Computed values

a-InGaO (In:Ga = 1:1), Ga atom (neighbours O at 1.83, 1.83 and 1.86 Å; nearest metal Ga at 3.09 Å; 1.72 Å from the defect) at an O vacancy (charge +1; the missing O was bonded to 1 In and 2 Ga; nearest metals Ga at 1.7 Å, In at 1.9 Å, Ga at 2.6 Å, Ga at 3.3 Å and In at 3.4 Å)
functional: DFT-r2SCAN
remark: a learned potential made the glass; this form is never the stable one in HSE06
spin-up minus spin-down s-electron count in the atomic PAW sphere: 0.043 electrons
on-site p spin magnetisation within the PAW radius: 0.077 electrons
d spin density integrated over the atom's PAW sphere: 0.012 electrons

a-InZnO (In:Zn = 1:2), In atom (neighbours O at 2.14, 2.17, 2.19, 2.24, 2.25 and 2.36 Å; nearest metal In at 3.13 Å; 2.77 Å from the defect) at interstitial H (charge +1; as a hydroxyl; nearest metals Zn at 2.3 Å, Zn at 2.4 Å, In at 2.4 Å, Zn at 2.4 Å and In at 2.8 Å)
functional: r²SCAN ΔSCF
remark: not checked against measurements; a learned potential made the glass; without the cell's charged background, about 0.2 eV higher per unit of positive charge
In 3d binding energy relative to the average for indium in the defect-free film: 0.33 eV